compound & space group & system & functional & remark & result \\
\hline
diamond cubic Si & Fd-3m & Mn on Si's site, net spin 2 μB at charge +1 and 3 μB at charge 0 & HISS & may be a broken-symmetry spin state; the carrier changes its orbital on the way; such barriers missed their lab check, and real ones can be far lower & Marcus capture barrier (electron capture at charge +1) 1.56 eV; Marcus capture barrier (hole capture at charge 0) 0.16 eV \\
the reaction MoBr4* + SiCl3* → MoBr3* + SiBrCl3* on Si-terminated Mo3Si(110) & - & - & optB88-vdW//rev-vdW-DF2 & this method puts whole depositions too far uphill; an adsorbed state has a lower form, perhaps behind a barrier & reaction energy (each species adsorbed separately) 0.80 eV \\
amorphous InGaZnO4 of low density (4.75 g/cm³) & - & Ga atom (bonded to 4 O at 1.79 to 1.87 Å), defect-free, quenched sample 4 & LAK on r²SCAN geometries & such values missed their lab check; a learned potential made the glass; the sign means little, as η is near 1 & quadrupole coupling C_Q of ⁷¹Ga -16.9 MHz \\
MoBr4 adsorbed on Mo(110) precovered with 5.3 I per nm² & - & 1.12 nm² cell & r²SCAN+rVV10//rev-vdW-DF2 & the same calculation in rev-vdW-DF2 missed its lab check on clean surfaces; the layer rearranges into a higher form than its reference, and a lower one may exist; an adsorbed state may be short-lived; it may split as it lands & change in adsorption energy from the clean surface (positive if weaker) 3.35 eV \\
wurtzite AlN with Er on 25% of the cation sites & - & stress-free, one quasi-random Al36Er12N48 cell, lowest unconstrained path found for polarization reversal in 48 formula units & DFT-PBEsol & not checked against measurements & switching barrier 66.5 meV per formula unit \\
Sn-doped t-HfO2 (P42/nmc, 25% Sn on cation sites) & - & unstressed, disorder represented by a single Hf24Sn8O64 quasirandom cell & r²SCAN+rVV10 & not checked against measurements; the tetragonal cell is distorted, and is tetragonal only on average & shortest edge of the pseudocubic cell 5.051 Å; middle edge of the pseudocubic cell 5.070 Å; longest edge of the pseudocubic cell 5.280 Å \\
HfZrO4 & Pc & La on Zr's site, polar orthorhombic phase, Hf and Zr in alternate (001) planes, charge +1, spin 1, about C1 symmetry, nucleus: O with 1 Zr at 2.02 Å, 1 Hf at 2.13 Å, 1 O at 2.31 Å and 1 La at 2.51 Å, 2.31 Å from the atom with the most spin & r²SCAN on HSE06 geometries & a lower, rearranged state exists; the defect's images may have set the spin's place & quadrupole coupling eQVzz/h of ¹⁷O -5.49 MHz; net spin on the atom (in its Voronoi cell) 0.350 electrons \\
TaClBr3 + Br⁻ channel of DEA to gaseous TaClBr4 & - & - & PBE0-D3(BJ)//ωB97X-D3(BJ) & not checked against measurements & thermochemical threshold energy at 0 K -0.36 eV \\
surface decomposition of AlCl2I* to AlCl2* + I* on the Al termination of Al3Ta(110) & - & - & harmonic transition-state theory on r²SCAN+rVV10//rev-vdW-DF2 & the same calculation in rev-vdW-DF2 missed its lab check on barriers & log10 of the forward rate constant in s⁻¹ (200 °C) 7.6; log10 of the forward rate constant in s⁻¹ (300 °C) 8.5; log10 of the forward rate constant in s⁻¹ (400 °C) 9.2; log10 of the backward rate constant in s⁻¹ (300 °C, per site at unit coverages) 11.2; log10 of the reaction probability per collision from the gas (300 °C) 0.0 \\
the reaction CH3N(C)CH2* → CH2N(C)CH2* + H* on Ni-terminated δ-Ni2Si(100) (axes b < a < c) & - & - & r²SCAN+rVV10//rev-vdW-DF2 & not checked against measurements & reaction energy (each species adsorbed separately) 0.25 eV \\
Pca2₁ ZrO2 with Lu on 6.25% and Ta on 6.25% of the cation sites & - & unstressed, disorder represented by a single Zr28Lu2Ta2O64 quasirandom cell & r²SCAN+rVV10 & - & volume per cation site 33.87 Å³; mean polar displacement of the anions from their fluorite sites 0.288 Å \\
gaseous IrCp(py) & - & name: (cyclopentadienyl)(pyridine)iridium & binary-encounter-Bethe (BEB) theory on Hartree-Fock orbitals with an ωB97M-V threshold & not checked against measurements; Hartree-Fock's electronic state may differ from DFT's & total electron-impact ionization cross section at 50 eV 26.9 Å²; total electron-impact ionization cross section at 70 eV 28.6 Å²; total electron-impact ionization cross section at 100 eV 28.0 Å²; total electron-impact ionization cross section at 200 eV 22.4 Å²; total electron-impact ionization cross section at 500 eV 13.2 Å²; total electron-impact ionization cross section at 1000 eV 8.06 Å² \\
AlH(CH3)2 on the Al-terminated (110) surface of Al3Ti & - & - & detailed balance with unit sticking on rev-vdW-DF2 & this method missed its lab check on binding energies; some starts fell apart, so it may be short-lived & log10 of the desorption rate constant in s⁻¹ (200 °C) 2.8; log10 of the desorption rate constant in s⁻¹ (300 °C) 5.4; log10 of the desorption rate constant in s⁻¹ (400 °C) 7.2 \\
monoclinic Ga2O3 & - & diffusion of interstitial S, path: the lowest for long-range travel along one line, charge 0 & DFT (r2SCAN) & a rival form or path lies close; not checked against measurements & migration barrier at a hydrostatic volume change of -1.5% 0.371 eV; migration barrier at a hydrostatic volume change of +1.5% 0.471 eV; migration barrier at -2% biaxial strain in the (001) plane 0.215 eV; migration barrier at +2% biaxial strain in the (001) plane 0.609 eV; migration barrier at -1% strain under uniaxial stress along [100] 0.411 eV; migration barrier at +1% strain under uniaxial stress along [100] 0.429 eV \\
TaN & P-62m & Ta vacancy (V_Ta) diffusion, host-atom diffusion & PBEsol on r²SCAN geometries & not checked against measurements; activation energies built on it missed their lab check & migration barrier (within the (001) plane) 3.54 eV; upper bound on the migration barrier (in all three dimensions) 4.14 eV \\
Si3≡Si• dangling bond near the SiO2/Si(001) interface, model 3 & - & at a depth of 0.9 Å in the Si from interface 2 & DFT (r2SCAN) & one site in one model; the same calculation in HSE06 failed its lab check & effective correlation energy U (charge 0) 0.98 eV \\
bare Ru(0001) & - & reaction Hf(NMe2)4 → Hf(NMe2)3* + NMe2* (Hf(NMe2)4 = tetrakis(dimethylamido)hafnium) at a full inhibitor layer of butylamine (bound by BuNH2 → C4H10N* + ½ H2; 2.5 per nm²), 1.57 nm² cell & optB88-vdW//r²SCAN+rVV10 & not checked against measurements; from a constrained structure, not a true saddle; the inhibitors move aside, over an unknown barrier & transition-state energy (relative to the separated reactants) 1.86 eV; activation barrier (from the adsorbed state) 3.08 eV; shift of the transition-state energy by the inhibitor (inhibited less uninhibited surface, each at its best site) 4.42 eV \\
WO3 & P2_1/c & substitutional P impurity at the W site (PW) & r²SCAN with HSE06 band edges & the host's gap is unsure; the carriers probably lie mostly on the host's atoms; this method missed its lab check & transition level above valence band (+3/+2) 0.84 eV; transition level below conduction band (+3/+2) 2.27 eV; transition level above valence band (+2/-1) 1.66 eV; transition level below conduction band (+2/-1) 1.45 eV \\
second transition state in the aqueous oxidation of the Ge-S bond of GeH2(OH)-SGeH3 (a cluster model of GeS2) by Br2 & - & 3 further explicit waters, etchant at 1 mol/L, multistep oxidation; at this point: Ge-O forms and Ge-S breaks & B3LYP-D4/C-PCM & the vibrations don't confirm a saddle & Ge-S distance (bond to the leaving group) 2.333 Å; magnitude of the imaginary frequency 25 cm-1; Ge-O distance (forming bond) 3.408 Å; angle between the forming bond and the bond to the leaving group 168 degrees \\
aqueous Si(OH)F-Si on an edge of a ten-atom cage cut from silicon and capped with H, as on a (100) face & - & prior to attack on the bond marked by the dash & ωB97M-V/SMD//B3LYP-D4 & - & Si-Si Wiberg bond order (bond to the leaving group) 0.93; intrinsic atomic orbital charge on the central Si 1.17 e; intrinsic atomic orbital charge on the leaving Si -0.03 e; HOMO energy -9.118 eV; LUMO energy (may be a diffuse state) 0.292 eV \\
gas-phase reaction SiH3(OSiMe3) → SiH2 + SiMe3(OH) & - & - & r²SCAN-D4//PBE0-D3(BJ) & not checked against measurements; the saddle lies below the separated products & activation enthalpy at 298 K (one step) 318.2 kJ/mol \\
amorphous In-Ga oxide (In:Ga = 1:2) & - & In atom (neighbours O at 2.12, 2.16, 2.17, 2.20, 2.21 and 2.23 Å; nearest metal Ga at 2.91 Å; 4.23 Å from the defect) at an O vacancy (charge +1; the missing O was bonded to 1 In and 2 Ga; nearest metals Ga at 1.8 Å, Ga at 2.0 Å, In at 2.3 Å, In at 3.3 Å and Ga at 3.5 Å) & LAK on r²SCAN geometries & not checked against measurements; a learned potential made the glass; it may ionize in a larger cell; the isotropic part lacks core polarization; this form is never the stable one in HSE06 & isotropic ¹¹⁵In hyperfine coupling 120 MHz; principal ¹¹⁵In hyperfine value (smallest in size) 117 MHz; principal ¹¹⁵In hyperfine value (middle in size) 118 MHz; principal ¹¹⁵In hyperfine value (largest in size) 124 MHz \\
HfO2 & - & recoiling O atom, monoclinic baddeleyite structure, axes a < b < c, β = 99°, bonded to 3 Hf, 192-atom cell at 0 K, kicked about 3° off the line of one of its bonds, away from that neighbour, 33° from pointing at a bonded neighbour, 112° from the c axis, on a line that passes 1.0 Å from the O atom 2.3 Å ahead & r²SCAN molecular dynamics & - & greatest kinetic energy of any other atom (after a recoil of 11.9 eV) 2.0 eV; greatest kinetic energy of any other atom (after a recoil of 17.2 eV) 2.2 eV; greatest kinetic energy of any other atom (after a recoil of 24.8 eV) 3.8 eV; greatest kinetic energy of any other atom (after a recoil of 27.1 eV) 4.4 eV; greatest kinetic energy of any other atom (after a recoil of 29.7 eV) 5.0 eV \\
CoSi2 & Fm-3m & fluorite-type structure, in shear on (001) along [100], other stresses relaxed & DFT (r2SCAN) & past the first instability in r2SCAN & shortest Si-Si distance (among the unstrained crystal's neighbours, at the highest stress) 2.42 Å; longest Si-Si distance (among the unstrained crystal's neighbours, at the highest stress) 3.31 Å; shortest Co-Si distance (among the unstrained crystal's neighbours, at the highest stress) 2.27 Å; longest Co-Si distance (among the unstrained crystal's neighbours, at the highest stress) 2.42 Å \\